Computed values

otherwise H-covered Ge(110), reaction SiH2Br2(g) → SiH2Br* + Br* (dissociative adsorption) at two bonded surface atoms (bare Ge and bare Ge), 1.36 nm² cell | HSE06-D3(BJ)//r2SCAN+rVV10 with a ωB97M-V cluster correction (remark: r2SCAN+rVV10 missed its lab check on barriers) | activation barrier (from the adsorbed state): 0.36 eV | transition-state energy (relative to the separated reactants): -0.20 eV | reverse barrier: 1.81 eV | overall barrier (largest rise from any state to a later one): 0.36 eV
ZnF2(110), ligand transfer F* + SiBr4 → Br* + SiFBr3, which hands Br to a top Zn atom (originally bonded to 5 F), 1.65 nm² cell | RPBE//r2SCAN+rVV10 (remark: r2SCAN+rVV10 missed its lab check on barriers) | activation barrier (from the adsorbed state): 0.69 eV | transition-state energy (relative to the separated reactants): 1.05 eV | reverse barrier (from the adsorbed products): 0.87 eV
α-cristobalite SiO2(101) with 4.9 F per nm², ligand transfer F* + SiHCl(CH3)2 → H* + SiFCl(CH3)2, which hands H to a top Si atom (originally bonded to 3 O and 1 F), 1.63 nm² cell | r2SCAN+rVV10 (remark: this method missed its lab check on barriers) | activation barrier (from the adsorbed state): 1.75 eV | transition-state energy (relative to the separated reactants): 1.37 eV | reverse barrier (from the adsorbed products): 1.81 eV | overall barrier (largest rise from any state to a later one, desorption included): 1.75 eV
H-covered Si(100)-(2×1) at 1 ML (one H per dimer atom), reaction Si-H* + CoCp(CO)2 → Si-Co(CO)2* + CpH (ligand exchange on a hydrogen-ended surface), surface cell area 1.18 nm² | RPBE//r2SCAN+rVV10 (remark: not checked against measurements; the saddle covers only part of the step) | activation barrier (from the adsorbed state): 1.63 eV | transition-state energy (relative to the separated reactants): 1.97 eV | reverse barrier (from the adsorbed products): 1.49 eV | overall barrier (largest rise from any state to a later one, desorption included): 1.97 eV
β-Si3N4(10-10) with surface group densities of 4.5 nm⁻² for NH2 and 4.5 nm⁻² for NH, etch step (*N)3Si(NH2) + HCl(g) → (*N)2SiCl(NH2) + *NH (HCl breaking the Si-N back bond), 1.32 nm² supercell | RPBE//r2SCAN+rVV10 (remark: r2SCAN+rVV10 missed its lab check on barriers; a higher saddle may lie on the way; a proton is already shared or passed in the adsorbed state; the saddle covers only a later part of the step) | activation barrier (from the adsorbed state): 2.21 eV
fluorinated wurtzite ZnO(10-10), with 11.9 F per nm², ligand transfer F* + TaCl5 → Cl* + TaFCl4, which hands Cl to a top Zn atom (originally bonded to 4 F and 1 O), 1.34 nm² cell | rev-vdW-DF2//r2SCAN+rVV10 (remark: r2SCAN+rVV10 missed its lab check on barriers; a higher saddle may lie on the way; a lower path may exist; the surface is metastable, as it has a lower form) | activation barrier (from the adsorbed state): 0.20 eV | transition-state energy (relative to the separated reactants): -1.17 eV | reverse barrier (from the adsorbed products): 0.43 eV
glassy Nb2O5, reaction Nb-O + NH3 → Nb-NH2 + H-O of one molecule with one Nb-O bond, scission of a representative 2.01 Å bond, with 5 O around the attacked niobium and 3 Nb around the leaving oxygen, whose other bonds lie 105° and 124° from it | rev-vdW-DF2 on r2SCAN+rVV10 geometries (remark: barely checked against measurements; a learned potential made the glass; other bonds change too; probably about 0.2 eV too low, to judge by coupled cluster on molecules; the search is unsure in glasses with a metal; includes the molecule's move from another atom, where it may react more easily) | activation barrier (from the molecule's lowest state beside the bond): 1.77 eV
a-Al2O3 surface, OH coverage 7.2 nm⁻², reaction O-H* + ZnEt2 → O-ZnEt* + C2H6 (first ligand exchange), surface cell area 1.11 nm² | ωB97M-V//r2SCAN+rVV10 (remark: r2SCAN+rVV10 missed its lab check on barriers; one patch of a glass that a learned potential made) | activation barrier (from the adsorbed state): 0.55 eV | transition-state energy (relative to the separated reactants): -0.58 eV | reverse barrier (from the adsorbed products): 1.79 eV | overall barrier (largest rise from any state to a later one, desorption included): 0.55 eV
clean Au(111), reaction N2H4 → NHNH2* + H* (dissociative adsorption), surface cell area 1.16 nm² | r2SCAN+rVV10 (remark: this method missed its lab check on barriers) | activation barrier (from the adsorbed state): 1.72 eV | transition-state energy (relative to the separated reactants): 0.85 eV | reverse barrier: 0.31 eV | overall barrier (largest rise from any state to a later one): 1.72 eV
glassy HfSiO4, reaction Si-O + CH3OH → Si-OCH3 + H-O of one molecule with one Si-O bond, at one 1.62 Å bond between the attacked Si (bonded to 4 O) and the leaving O (bonded to 1 Si and 2 Hf, at 93° and 171° to the bond), selected for its low transition state | rev-vdW-DF2 on r2SCAN+rVV10 geometries (remark: barely checked against measurements; a learned potential made the glass; other bonds change too; probably about 0.2 eV too low, to judge by coupled cluster on molecules; the search is unsure in glasses with a metal; the highest of 2 saddles; includes the molecule's move from another atom, where it may react more easily; the attacked bond doesn't fully break; a higher saddle may lie on the way) | activation barrier (from the molecule's lowest state beside the bond): 1.25 eV
otherwise clean GaSb(110) surface, reaction CH3* + H* → CH4(g) (recombinative desorption) at two top atoms that face each other across a trough (Ga-CH3 and Sb-H), surface cell area 1.58 nm² | ωB97M-V//r2SCAN+rVV10 (remark: r2SCAN+rVV10 missed its lab check on barriers) | activation barrier: 1.42 eV | reverse barrier (from the adsorbed products): 2.34 eV
otherwise clean Si(001)-2×1 with rebonded SB steps, reaction Cl* + H* → HCl(g) (recombinative desorption) at the two atoms of the upper terrace's last dimer (Ge-Cl and Ge-H), 4.73 nm² cell | RPBE//r2SCAN+rVV10 (remark: r2SCAN+rVV10 missed its lab check on barriers; a structure isn't fully relaxed; the saddle may be that of another motion; the steps were kept buckled, though a level form with spins is lower in some methods) | activation barrier: 1.50 eV | reverse barrier (from the adsorbed products): 0.08 eV | overall barrier (largest rise from any state to a later one, desorption included): 1.50 eV
amorphous Si2N2O with 1.7 NH2, 3.4 OH and 3.4 NH per nm², etch step (*N)(*O)2SiF + HF(g) → (*N)(*O)SiF2 + *OH (HF breaking the Si-O back bond, with a neighbouring group of the surface as the proton's relay), at the Si that starts bonded to F at 1.59, O at 1.62, O at 1.62 and N at 1.70 Å, whose 1.62 Å bond breaks, 1.18 nm² cell | r2SCAN+rVV10 (remark: this method missed its lab check on barriers; its edge-sharing tetrahedra may be unusually reactive; one patch of a glass that a learned potential made; one site of one small amorphous model; the saddle may be that of another motion; the surface is metastable, as it has a lower form) | activation barrier (from the adsorbed state): 1.88 eV | transition-state energy (relative to the separated reactants): 1.05 eV | reverse barrier: 1.50 eV
LaF3(0001), ligand transfer F* + SOCl2 → Cl* + SOFCl, which hands Cl to a top La atom (originally bonded to 9 F), 1.33 nm² cell | r2SCAN+rVV10 (remark: this method missed its lab check on barriers; a lower path may exist) | activation barrier (from the adsorbed state): 1.64 eV | transition-state energy (relative to the separated reactants): 0.88 eV | reverse barrier (from the adsorbed products): 1.58 eV | overall barrier (largest rise from any state to a later one, desorption included): 1.64 eV
hydroxylated monoclinic HfO2(001), with 7.6 bridging OH per nm², reaction O-AlEt2* + H2O → O-AlEt(OH)* + C2H6 (co-reactant's ligand exchange; following O-H* + AlEt3 → O-AlEt2* + C2H6; the grafted Al is bonded to two O of the surface), 1.06 nm² cell | HSE06-D3(BJ)//r2SCAN+rVV10 (remark: r2SCAN+rVV10 missed its lab check on barriers; the barrier may be largely the molecule's release from another site) | activation barrier (from the adsorbed state): 0.76 eV | transition-state energy (relative to the separated reactants): -0.16 eV | reverse barrier (from the adsorbed products): 2.35 eV
GaAs(110) surface without adsorbates, reaction H2O → OH* + H* (dissociative adsorption), surface cell area 1.35 nm² | HSE06-D3(BJ)//r2SCAN+rVV10 (remark: r2SCAN+rVV10 missed its lab check on barriers) | activation barrier (from the adsorbed state): 1.63 eV | transition-state energy (relative to the separated reactants): 0.71 eV | reverse barrier: 0.65 eV